Relaxed structures from a DFT study of N on O's site near the interface of amorphous HfO2 on amorphous InGaZn4O7

They can include metastable forms and reference structures, such as a clean host or a free molecule. Learned potentials proposed many of the starting structures, and made any amorphous part.

A periodic cell (Ga11Hf40In11NO156Zn44, charge +1), relaxed in r2SCAN:
263
Lattice="11 0 0 0 11 0 0 0 26.5684" pbc="T T T"
O 4.371 8.597 0.157
O 10.964 7.092 0.552
O 2.941 6.465 0.651
In 1.482 2.475 0.857
O 6.77 8.947 0.897
O 9.727 9.464 0.886
Zn 0.176 10.75 1.049
Zn 7.332 7.083 1.069
O 6.167 5.537 1.301
Zn 5.888 1.756 1.409
Zn 2.814 8.342 1.409
O 1.298 4.446 1.489
O 5.127 10.949 1.537
In 7.994 10.49 1.55
O 1.815 9.907 1.672
Zn 4.414 6 1.929
O 10.869 1.542 2.006
Zn 3.312 0.009 2.24
Zn 10.252 7.92 2.193
O 7.792 1.403 2.307
O 2.616 1.817 2.51
O 5.393 3.224 2.541
Zn 5.511 9.129 2.458
O 8.887 4.084 2.645
Ga 9.304 2.321 2.726
Zn 6.916 4.344 2.662
O 8.471 7.203 2.717
O 4.216 7.793 2.878
Zn 1.483 5.153 3.233
O 3.475 5.389 3.578
O 7.034 9.917 3.557
Zn 0.978 1.811 3.743
In 3.749 3.185 3.725
O 0.144 6.509 3.689
O 10.248 9.12 3.964
In 9.073 5.661 4.065
O 4.003 10.552 4.108
Zn 8.159 8.541 4.233
Zn 5.832 0.209 4.407
O 9.977 1.838 4.457
O 1.731 3.488 4.459
O 7.085 4.938 4.577
Ga 3.656 7.018 4.551
Zn 10.15 10.898 4.689
O 2.202 8.295 4.804
Ga 0.386 7.915 4.897
O 5.098 2.052 4.985
O 1.266 0.264 5.182
Ga 2.735 10.019 5.246
Zn 6.394 3.398 5.423
O 8.258 7.228 5.636
O 10.046 4.834 5.794
O 4.97 7.441 5.792
Zn 1.027 4.582 5.927
Zn 9.558 2.95 6.05
Zn 6.482 6.192 6.052
O 2.444 5.921 6.186
O 8.98 10.727 6.205
O 6.074 10.902 6.439
N 10.82 7.9 6.713
Ga 1.218 1.244 6.758
Zn 4.764 1.398 6.757
O 7.755 2.535 6.759
O 5.359 4.5 6.8
Zn 5.417 9.062 6.8
O 0.363 2.817 6.991
O 3.289 9.566 7.026
Ga 7.673 0.666 7.084
Zn 9.423 9.213 7.159
In 9.424 6.33 7.276
Zn 2.618 7.576 7.302
O 2.958 1.344 7.416
Zn 3.669 5.048 7.409
O 0.824 8.04 7.779
O 7.522 5.643 7.921
O 0.822 10.926 8.071
In 6.625 3.768 8.404
O 6.303 8.472 8.42
O 5.33 2.129 8.464
Ga 2.771 10.736 8.484
O 8.028 0.356 8.837
Zn 0.561 3.742 8.778
O 2.531 4.184 8.85
O 10.425 5.277 8.769
O 3.587 6.966 8.886
O 9.161 8.352 8.863
Zn 3.411 2.503 9.241
O 4.311 10.466 9.513
In 6.684 6.607 9.588
Zn 4.536 8.528 9.567
Ga 0.39 0.82 9.687
In 0.127 8.772 9.69
Zn 5.627 0.938 9.914
O 10.604 2.424 9.886
In 7.579 9.492 9.896
O 2.194 1.011 10.042
O 5.348 4.957 9.952
Zn 8.315 1.507 10.42
O 7.416 3.25 10.397
In 3.304 5.522 10.407
Ga 10.143 5.89 10.446
O 10.5 10.545 10.563
O 2.155 9.305 10.654
O 8.328 6.162 10.909
O 0.427 7.099 10.87
O 5.905 8.027 10.907
O 4.273 2.202 11.006
O 6.847 0.173 11.112
Zn 5.659 3.537 11.366
In 3.373 10.92 11.5
Zn 8.359 4.356 11.734
O 10.375 4.572 11.746
O 8.508 9.016 11.685
Zn 10.766 2.675 11.858
Zn 2.014 7.863 11.872
O 2.27 4.538 11.998
O 3.706 6.788 12.155
Zn 9.457 10.57 12.191
O 9.12 1.57 12.268
Zn 2.794 2.636 12.384
Zn 8.201 7.404 12.585
Ga 5.101 7.93 12.646
O 4.703 9.754 12.617
Zn 6.45 10.723 12.938
Zn 0.55 5.512 13.033
O 1.005 1.899 13.092
O 5.171 4.04 13.153
O 3.685 0.998 13.365
Zn 3.51 5.177 13.504
O 6.471 6.995 13.494
O 8.177 4.091 13.628
O 1.351 7.288 13.561
O 6.558 1.591 13.789
Ga 8.283 2.243 13.837
O 9.512 6.682 13.854
O 10.215 10.021 13.877
Zn 0.801 0.173 14.057
Zn 6.45 5.051 14.129
Zn 10.694 8.158 14.267
O 3.017 3.275 14.4
O 7.131 9.586 14.361
Hf 4.844 2.265 14.644
Zn 4.044 10.327 14.592
O 10.993 4.403 14.656
O 4.485 8.29 14.716
O 2.082 9.883 14.845
Hf 1.229 2.897 15.089
O 9.297 1.494 15.171
O 3.065 5.865 15.309
Hf 2.5 7.811 15.283
Hf 9.287 5.317 15.37
Hf 8.741 10.305 15.411
Hf 6.502 7.869 15.544
O 7.286 5.934 15.691
O 0.957 1.099 15.832
O 5.218 3.833 15.94
O 4.76 0.712 15.983
O 0.604 7.769 16.044
O 8.483 8.351 16.149
O 8.254 3.785 16.249
O 7.565 0.434 16.603
O 10.354 9.969 16.558
O 1.944 3.499 16.887
Hf 3.499 4.84 17.024
O 5.25 6.518 16.98
O 5.862 9.082 17.044
Hf 1.367 10.368 16.97
O 2.866 8.811 17.092
Hf 8.78 2.075 17.201
O 9.793 6.023 17.18
Hf 6.633 4.679 17.397
Hf 10.17 8.023 17.467
Hf 5.825 0.076 17.675
O 10.26 3.506 18.074
O 2.02 0.761 18.183
Hf 4.408 7.938 18.169
O 10.146 0.99 18.301
O 7.245 2.811 18.298
O 2.955 6.258 18.345
Hf 0.924 2.358 18.548
O 4.869 4.234 18.451
O 0.445 9.355 18.602
O 7.641 5.811 18.757
O 8.806 8.649 18.93
O 4.629 9.907 18.925
O 7.409 0.216 19.061
O 5.078 1.497 19.209
Hf 9.537 5.122 19.205
O 0.253 6.833 19.32
O 2.236 3.783 19.388
Hf 9.296 10.61 19.585
O 5.593 7.446 19.801
Hf 4.15 3.236 20.071
Hf 1.794 5.664 20.133
Hf 7.151 1.97 20.308
Hf 7.631 7.696 20.279
O 8.606 3.623 20.362
Hf 1.043 8.768 20.401
O 0.555 1.99 20.522
O 2.353 10.314 20.58
Hf 4.311 10.968 20.552
O 2.703 7.575 20.655
O 10.884 4.679 20.768
O 8.921 1.113 20.854
O 8.933 6.401 20.94
O 10.822 10.325 21.04
O 5.863 3.408 21.105
O 3.298 1.672 21.168
O 3.591 5.052 21.199
O 8.296 9.505 21.29
O 6.107 0.522 21.452
Hf 9.943 2.735 21.586
Hf 4.658 7.332 21.652
Hf 1.54 0.731 21.826
O 4.677 9.419 21.861
O 10.915 7.952 22.069
O 6.672 7.958 22.151
O 1.38 5.912 22.32
Hf 10.17 5.888 22.483
O 7.843 2.523 22.674
O 5.724 5.861 22.659
Hf 6.541 10.019 22.707
Hf 9.849 9.841 22.85
O 10.807 1.136 22.956
O 1.718 3.243 22.96
Hf 6.515 4.044 22.972
O 1.576 9.698 22.981
Hf 2.946 4.667 23.142
O 10.276 3.922 23.224
O 8.248 5.461 23.436
O 3.549 7.271 23.358
Hf 1.516 7.686 23.455
O 4.602 3.456 23.631
O 8.242 10.855 23.564
O 2.352 0.975 23.758
O 8.813 8.232 23.778
Hf 7.078 7.053 24.082
O 5.689 0.565 24.239
Hf 0.509 2.463 24.49
O 10.947 6.696 24.483
O 6.001 8.859 24.506
Hf 7.735 1.485 24.652
O 10.744 9.653 24.74
Hf 4.034 1.858 24.845
Zn 9.107 4.122 24.916
O 2.452 5.66 24.862
O 7.155 3.554 24.975
Hf 1.805 10.418 24.956
O 9.517 2.067 25.123
O 5.576 6.094 25.261
O 2.132 8.411 25.275
Hf 3.9 7.156 25.459
O 2.365 2.892 25.587
Hf 9.839 8.063 25.642
O 10.953 4.087 25.755
O 3.62 10.996 25.764
O 8.181 6.96 25.893
O 0.811 0.843 26.053
Hf 5.521 10.167 26.055
O 7.238 0.382 26.324
Zn 5.875 4.372 26.261
O 5.075 2.575 26.375
Hf 1.085 5.604 26.408

A periodic cell (Ga11Hf40In11NO156Zn44, charge +4, net moment 1 μB), relaxed in r2SCAN:
263
Lattice="11 0 0 0 11 0 0 0 26.5684" pbc="T T T"
O 4.383 8.61 0.163
O 10.949 7.092 0.542
O 2.936 6.495 0.664
In 1.44 2.48 0.844
O 6.78 8.975 0.897
O 9.724 9.478 0.859
Zn 0.184 10.748 1.044
Zn 7.323 7.114 1.08
O 6.173 5.559 1.307
Zn 5.93 1.764 1.39
Zn 2.817 8.366 1.389
O 1.305 4.45 1.477
O 5.128 10.978 1.536
In 8.012 10.508 1.555
O 1.811 9.912 1.7
Zn 4.408 6.002 1.908
O 10.838 1.547 2.007
Zn 10.137 7.908 2.113
Zn 3.31 0.029 2.225
O 7.777 1.419 2.321
Zn 5.537 9.156 2.447
O 2.591 1.826 2.5
O 5.371 3.234 2.5
Ga 9.286 2.345 2.739
O 8.856 4.107 2.699
Zn 6.894 4.356 2.668
O 8.426 7.241 2.778
O 4.28 7.797 2.875
Zn 1.494 5.13 3.217
O 3.48 5.397 3.58
O 7.055 9.938 3.57
Zn 0.959 1.836 3.72
In 3.735 3.178 3.698
O 0.126 6.455 3.681
O 10.246 9.146 3.916
In 9.013 5.691 4.115
O 4.004 10.547 4.095
Zn 5.823 0.231 4.346
Zn 8.181 8.612 4.348
O 9.961 1.873 4.474
O 1.725 3.498 4.477
Ga 3.698 7.036 4.492
O 7.013 4.96 4.597
Ga 0.453 7.966 4.637
O 2.238 8.3 4.747
Zn 10.144 10.928 4.678
O 5.087 2.035 4.96
O 1.245 0.252 5.141
Ga 2.736 10.039 5.234
Zn 6.399 3.364 5.389
O 8.214 7.226 5.688
Zn 0.927 4.638 5.886
O 9.973 4.939 5.873
O 4.851 7.397 5.931
Zn 9.516 3.021 6.049
Zn 6.422 6.132 6.117
O 2.404 5.89 6.229
O 8.988 10.605 6.161
O 6.05 10.87 6.408
N 0.061 7.932 6.624
Ga 1.175 1.283 6.682
Zn 4.754 1.39 6.735
O 7.726 2.49 6.741
O 5.316 4.382 6.799
Zn 5.527 9.04 6.796
O 0.329 2.851 6.947
Ga 7.669 0.607 6.978
O 3.226 9.543 7.025
Zn 3.548 4.742 7.236
O 2.912 1.303 7.346
Zn 2.979 7.479 7.265
In 9.283 6.518 7.367
O 0.902 8.025 7.522
Zn 9.804 9.969 7.761
O 7.441 5.612 7.942
O 0.602 10.969 7.962
In 6.573 3.683 8.408
O 6.336 8.41 8.437
Ga 2.782 10.738 8.432
O 5.3 1.998 8.498
O 8.202 0.215 8.701
Zn 0.536 3.801 8.696
O 10.462 5.401 8.682
O 2.523 4.128 8.812
O 9.392 8.396 8.811
O 3.474 7.143 9.082
Zn 3.397 2.465 9.27
Ga 0.35 0.887 9.616
O 4.179 10.366 9.619
In 6.645 6.495 9.672
Zn 4.662 8.518 9.668
O 10.62 2.514 9.847
O 2.156 0.907 9.905
In 7.619 9.404 9.876
Zn 5.548 0.83 10.014
O 5.298 4.885 9.952
Zn 8.366 1.448 10.326
O 7.388 3.172 10.366
In 3.261 5.517 10.374
Ga 10.205 5.809 10.422
In 10.759 8.819 10.524
O 10.221 10.816 10.495
O 8.38 6.124 10.878
O 0.53 6.975 10.918
O 4.242 2.103 11.021
O 6.084 8.037 10.968
O 6.947 0.076 11.054
O 1.675 9.518 11.339
Zn 5.634 3.475 11.386
O 8.854 8.891 11.57
In 3.214 10.923 11.607
Zn 8.361 4.286 11.702
O 10.373 4.533 11.746
Zn 10.771 2.648 11.849
O 2.318 4.52 11.955
Zn 2.122 7.807 11.986
O 3.78 6.802 12.129
O 9.054 1.654 12.268
Zn 9.307 10.703 12.276
Zn 2.8 2.656 12.414
O 4.712 9.773 12.535
Zn 8.223 7.365 12.588
Ga 5.129 7.966 12.708
Zn 6.367 10.795 12.943
O 1.027 1.845 13.032
O 5.15 4.028 13.15
Zn 0.398 5.562 13.094
O 3.674 0.978 13.42
Zn 3.483 5.183 13.495
O 6.513 6.995 13.493
O 8.148 4.124 13.607
O 1.361 7.212 13.64
O 6.528 1.616 13.76
O 9.569 6.668 13.845
O 10.2 10.018 13.835
Ga 8.253 2.289 13.872
Zn 0.84 0.106 13.995
Zn 6.431 5.051 14.119
O 7.186 9.584 14.249
Zn 10.723 8.177 14.312
O 2.994 3.275 14.395
Zn 4.032 10.324 14.637
Hf 4.823 2.279 14.668
O 10.938 4.341 14.656
O 4.501 8.303 14.672
O 2.085 9.834 14.847
Hf 1.201 2.855 15.066
O 9.29 1.494 15.158
O 3.112 5.849 15.321
Hf 2.509 7.78 15.33
Hf 9.275 5.306 15.392
Hf 8.733 10.313 15.389
Hf 6.508 7.854 15.553
O 7.284 5.924 15.689
O 0.96 1.049 15.776
O 4.749 0.72 15.996
O 5.203 3.836 15.953
O 0.616 7.765 16.084
O 8.468 8.348 16.127
O 8.238 3.766 16.23
O 10.344 9.953 16.521
O 7.542 0.441 16.562
O 1.907 3.473 16.861
Hf 3.471 4.801 17.033
O 5.284 6.549 16.977
O 5.853 9.103 17.008
Hf 1.354 10.363 16.958
O 2.874 8.822 17.112
Hf 8.764 2.062 17.2
O 9.784 6.021 17.192
Hf 6.624 4.692 17.403
Hf 10.148 8.029 17.465
Hf 5.825 0.079 17.664
O 10.24 3.502 18.081
O 2.009 0.766 18.159
Hf 4.42 7.942 18.17
O 10.154 0.988 18.28
O 7.246 2.833 18.298
O 2.954 6.261 18.317
Hf 0.919 2.358 18.536
O 4.869 4.246 18.452
O 0.389 9.389 18.603
O 7.645 5.82 18.778
O 8.787 8.65 18.925
O 4.67 9.899 18.934
O 7.447 0.244 19.019
O 5.087 1.498 19.207
Hf 9.537 5.106 19.213
O 2.256 3.791 19.349
O 0.272 6.859 19.333
Hf 9.319 10.606 19.571
O 5.603 7.435 19.798
Hf 4.152 3.232 20.064
Hf 1.817 5.673 20.109
Hf 7.162 1.964 20.276
Hf 7.638 7.666 20.265
O 8.602 3.619 20.382
Hf 1.048 8.756 20.37
O 0.569 1.991 20.519
O 2.365 10.305 20.549
Hf 4.322 10.966 20.547
O 2.726 7.58 20.629
O 10.903 4.679 20.758
O 8.927 1.107 20.857
O 8.935 6.382 20.975
O 10.841 10.326 21.038
O 5.876 3.396 21.097
O 3.3 1.668 21.165
O 3.611 5.065 21.178
O 8.306 9.502 21.288
O 6.129 0.515 21.437
Hf 9.957 2.722 21.578
Hf 4.667 7.341 21.634
Hf 1.547 0.708 21.799
O 4.684 9.419 21.866
O 6.681 7.952 22.141
O 10.938 7.963 22.06
O 1.395 5.929 22.311
Hf 10.214 5.886 22.476
O 7.867 2.519 22.723
O 5.75 5.859 22.657
Hf 6.561 10.003 22.675
Hf 9.855 9.813 22.821
Hf 6.51 4.031 22.935
O 10.831 1.154 22.961
O 1.776 3.295 23.006
O 1.617 9.713 22.974
Hf 2.999 4.73 23.137
O 10.318 3.919 23.211
O 3.555 7.234 23.348
Hf 1.53 7.706 23.444
O 8.257 5.394 23.515
O 4.624 3.464 23.621
O 8.257 10.816 23.587
O 2.368 0.993 23.743
O 8.84 8.178 23.739
Hf 7.083 7.053 24.075
O 5.706 0.585 24.235
Hf 0.563 2.481 24.465
O 10.978 6.689 24.481
O 6.015 8.859 24.502
Hf 7.733 1.442 24.636
O 10.764 9.633 24.709
Hf 4.024 1.849 24.782
Zn 9.115 4.084 24.861
O 2.488 5.652 24.892
Hf 1.811 10.426 24.943
O 7.128 3.51 25.011
O 9.508 2.131 25.122
O 5.583 6.102 25.259
O 2.157 8.425 25.266
Hf 3.905 7.17 25.459
O 2.426 2.857 25.623
Hf 9.845 8.056 25.612
O 10.994 4.072 25.745
O 3.634 0.014 25.752
O 8.167 6.997 25.9
O 0.795 0.845 26.034
Hf 5.532 10.169 26.047
O 7.238 0.399 26.337
O 5.172 2.624 26.332
Zn 5.894 4.435 26.264
Hf 1.093 5.615 26.4

A periodic cell (Ga11Hf40In11NO156Zn44, charge +2, net moment 1 μB), relaxed in r2SCAN:
263
Lattice="11 0 0 0 11 0 0 0 26.5684" pbc="T T T"
O 4.374 8.606 0.15
O 2.946 6.463 0.649
O 10.967 7.091 0.555
In 1.484 2.471 0.849
O 6.789 8.937 0.866
O 9.73 9.463 0.893
Zn 7.331 7.076 1.046
Zn 0.186 10.745 1.04
O 6.18 5.538 1.31
Zn 5.894 1.757 1.388
Zn 2.8 8.342 1.369
O 1.305 4.441 1.481
In 7.992 10.487 1.534
O 5.133 10.947 1.536
O 1.803 9.89 1.704
Zn 4.413 5.985 1.909
O 10.874 1.524 2.014
Zn 10.247 7.94 2.169
Zn 3.313 10.994 2.226
O 7.768 1.374 2.341
Zn 5.521 9.124 2.406
O 2.622 1.806 2.499
O 5.403 3.233 2.532
O 8.878 4.022 2.613
Ga 9.3 2.26 2.735
Zn 6.915 4.351 2.672
O 8.491 7.162 2.741
O 4.238 7.792 2.845
Zn 1.541 5.121 3.221
O 7.045 9.879 3.534
O 3.503 5.388 3.604
Zn 0.986 1.775 3.732
In 3.766 3.151 3.719
O 0.173 6.459 3.671
In 9.158 5.577 3.972
O 10.247 9.08 3.992
O 4 10.556 4.099
Zn 8.143 8.487 4.209
Zn 5.844 0.196 4.351
O 9.968 1.795 4.474
O 1.747 3.461 4.457
Ga 3.706 7.051 4.498
O 7.167 4.992 4.606
Ga 0.428 7.88 4.833
O 2.229 8.275 4.798
Zn 10.15 10.854 4.767
O 5.155 2.051 4.957
O 1.255 0.23 5.164
Ga 2.748 10.013 5.244
Zn 6.453 3.402 5.389
O 10.025 4.84 5.778
O 4.949 7.404 5.812
Zn 1.012 4.538 5.922
O 8.193 7.44 5.853
Zn 9.56 2.917 6.056
Zn 6.472 6.184 6.091
O 2.367 5.895 6.266
O 9.029 10.654 6.315
O 6.072 10.861 6.37
Ga 1.233 1.23 6.732
Zn 4.804 1.397 6.726
O 7.763 2.494 6.743
N 10.869 7.831 6.697
O 5.371 4.443 6.767
Zn 5.412 9.046 6.784
O 0.366 2.804 6.963
O 3.297 9.541 7.019
Ga 7.655 0.618 7.052
Zn 9.025 8.932 7.052
O 2.987 1.333 7.337
Zn 3.627 4.859 7.254
In 9.386 6.232 7.3
Zn 2.638 7.552 7.338
O 0.737 8.083 7.663
O 7.505 5.566 7.911
O 0.882 10.929 8.059
In 6.599 3.699 8.418
O 6.298 8.423 8.401
Ga 2.802 10.768 8.439
O 5.309 2.064 8.477
O 10.5 5.255 8.726
O 7.686 0.351 8.843
Zn 0.659 3.724 8.753
O 2.605 4.144 8.803
O 9.087 8.251 8.851
O 3.452 7.129 9.03
Zn 3.481 2.487 9.302
Ga 0.417 0.84 9.643
In 6.755 6.567 9.602
Zn 4.639 8.512 9.594
O 4.22 10.398 9.598
Zn 5.714 0.823 9.931
O 10.666 2.476 9.866
O 5.386 4.952 9.942
In 7.571 9.451 9.934
O 2.207 1.053 10.02
In 10.718 8.841 10.165
Zn 8.408 1.453 10.384
O 7.437 3.186 10.384
In 3.338 5.534 10.364
Ga 10.225 5.811 10.425
O 10.116 10.831 10.366
O 0.494 7.054 10.809
O 8.4 6.098 10.889
O 6.06 8.05 10.934
O 4.377 2.095 11.03
O 1.679 9.563 11.123
O 6.979 0.076 11.22
Zn 5.686 3.505 11.386
O 8.915 8.869 11.538
In 3.268 10.936 11.559
Zn 8.399 4.284 11.716
Zn 10.825 2.668 11.843
O 10.426 4.562 11.775
O 2.406 4.484 11.902
Zn 2.034 7.865 11.879
O 3.729 6.855 12.115
Zn 9.344 10.661 12.223
O 9.125 1.655 12.303
Zn 2.857 2.636 12.384
Zn 8.249 7.379 12.554
O 4.695 9.777 12.569
Ga 5.121 7.97 12.671
Zn 6.347 10.821 13.024
O 1.051 1.883 13.068
O 5.178 4.063 13.155
Zn 0.328 5.631 13.154
O 3.703 1.003 13.413
Zn 3.477 5.192 13.465
O 6.528 7.034 13.469
O 8.184 4.136 13.624
O 1.341 7.274 13.579
O 6.562 1.649 13.826
O 10.188 10.064 13.849
Ga 8.295 2.296 13.881
O 9.566 6.686 13.859
Zn 0.825 0.153 14.014
Zn 6.462 5.091 14.093
Zn 10.708 8.223 14.298
O 7.172 9.605 14.315
O 3.011 3.301 14.393
Zn 4.026 10.34 14.621
Hf 4.835 2.302 14.677
O 10.945 4.377 14.697
O 4.507 8.309 14.687
O 2.075 9.863 14.831
Hf 1.221 2.887 15.068
O 9.307 1.52 15.201
O 3.09 5.872 15.295
Hf 2.5 7.806 15.285
Hf 9.267 5.328 15.417
Hf 8.747 10.331 15.418
Hf 6.514 7.89 15.546
O 7.274 5.95 15.684
O 0.983 1.085 15.798
O 4.752 0.731 16
O 5.194 3.852 15.969
O 0.612 7.74 16.054
O 8.493 8.36 16.135
O 8.23 3.795 16.253
O 10.38 9.958 16.525
O 7.554 0.45 16.594
O 1.925 3.503 16.871
Hf 3.477 4.844 17.021
O 5.26 6.548 16.978
O 5.867 9.105 17.031
Hf 1.38 10.387 16.968
O 2.876 8.833 17.078
Hf 8.764 2.088 17.224
O 9.777 6.036 17.213
Hf 6.611 4.704 17.41
Hf 10.185 8.037 17.48
Hf 5.822 0.096 17.679
O 10.239 3.514 18.088
O 2.022 0.787 18.177
Hf 4.41 7.952 18.166
O 10.151 0.99 18.282
O 7.234 2.847 18.316
O 2.948 6.283 18.331
Hf 0.919 2.377 18.543
O 4.853 4.266 18.459
O 0.443 9.384 18.601
O 7.625 5.836 18.772
O 8.802 8.671 18.919
O 4.636 9.92 18.925
O 7.422 0.254 19.049
O 5.076 1.513 19.211
Hf 9.518 5.13 19.222
O 0.262 6.87 19.325
O 2.234 3.806 19.37
Hf 9.301 10.627 19.586
O 5.587 7.46 19.799
Hf 4.145 3.249 20.069
Hf 1.795 5.684 20.126
Hf 7.148 1.986 20.318
Hf 7.628 7.706 20.266
O 8.596 3.644 20.384
Hf 1.042 8.78 20.4
O 0.555 2.004 20.517
O 2.354 10.329 20.576
Hf 4.31 10.98 20.552
O 2.704 7.587 20.658
O 10.884 4.697 20.766
O 8.927 1.131 20.852
O 8.937 6.422 20.937
O 10.822 10.337 21.041
O 5.856 3.423 21.107
O 3.296 1.686 21.167
O 3.585 5.062 21.197
O 8.294 9.521 21.286
O 6.108 0.53 21.449
Hf 9.949 2.747 21.587
Hf 4.658 7.343 21.65
Hf 1.541 0.745 21.822
O 4.679 9.428 21.857
O 6.676 7.962 22.143
O 10.916 7.964 22.072
O 1.379 5.923 22.319
Hf 10.17 5.9 22.48
O 7.832 2.522 22.677
O 5.717 5.873 22.672
Hf 6.545 10.021 22.695
Hf 9.849 9.85 22.848
O 10.805 1.145 22.954
O 1.709 3.246 22.95
Hf 6.511 4.054 22.97
O 1.579 9.706 22.978
Hf 2.938 4.669 23.134
O 10.274 3.931 23.227
O 8.245 5.465 23.426
O 3.552 7.292 23.359
Hf 1.521 7.696 23.451
O 4.598 3.465 23.63
O 8.24 10.855 23.569
O 2.353 0.985 23.756
O 8.816 8.232 23.775
Hf 7.08 7.056 24.075
O 5.684 0.572 24.242
Hf 0.503 2.473 24.485
O 10.954 6.698 24.485
O 6.001 8.863 24.498
Hf 7.736 1.495 24.641
O 10.744 9.66 24.74
Hf 4.03 1.867 24.84
Zn 9.101 4.133 24.916
O 2.458 5.668 24.857
Hf 1.804 10.425 24.948
O 7.153 3.561 24.974
O 9.516 2.072 25.124
O 5.585 6.106 25.275
O 2.129 8.418 25.28
Hf 3.906 7.164 25.448
O 2.357 2.903 25.578
Hf 9.846 8.059 25.628
O 3.616 0.004 25.768
O 10.947 4.094 25.757
O 8.197 6.945 25.887
Hf 5.52 10.178 26.033
O 0.813 0.845 26.057
O 7.226 0.405 26.33
Zn 5.874 4.376 26.255
O 5.061 2.59 26.378
Hf 1.087 5.604 26.397
